InGaS2, sheet | r2SCAN (remark: doubtful) | ionization potential (IP) 6.78 eV
Hf3ZrO8 (P-4m2) | PET-OMat-S (machine-learned potential) | volume 11.3 A^3/atom
VS2, sheet | HSE06 | largest atomic spin magnetic moment 1.049 μB
Mo3 P2 Ru3 (Pm, #6), at 6 GPa | PBEsol | calculated E_g 0.00 eV
FeSi (Pm-3m) | LDA (remark: doubtful) | density of states within about 0.2 eV of the Fermi energy 0.228 states/eV per atom | ⟨v_F⟩ 2.290 10⁵ m/s
Ge4 Si3 Sn1 (P3m1, #156) | MACE-MPA-0 (machine-learned potential) | volume 23.5 A^3/atom
Ba1 Ca1 O6 Ti2 (P4/mmm, #123), +0.75% biaxial strain in the (001) plane | PBEsol | elastic strain energy 1.404 meV atom⁻¹ | avg. in-plane stress (+ = tension) 2.762 GPa
Cd6 S5 Te1 (P3m1, #156) | PBEsol | ΔH_f -0.55 eV atom⁻¹
Al1 In1 P2 (P4̄m2, #115), +0.5% biaxial strain in the (001) plane | GFN1-xTB (tight binding) | elastic strain energy 0.314 meV atom⁻¹ | avg. in-plane stress (+ = tension) 0.418 GPa
Br2 Mn1 O2 Ti1 (Pmm2, #25), -1% uniaxial strain along [100] | rev-vdW-DF2 | largest Br–ligand distance in the first coordination shell 2.595 Å | mean transverse normal strain 0.265 %
C4 Hf1 Nb2 Ta1 (Cmmm, #65), at 4.5 GPa | PBE | density of states within about 0.2 eV of the Fermi energy 0.327 states/eV per atom
Cu2 Ga1 O4 Sc1 (Imm2, #44) | SevenNet-0 (machine-learned potential) | bulk modulus B 137 GPa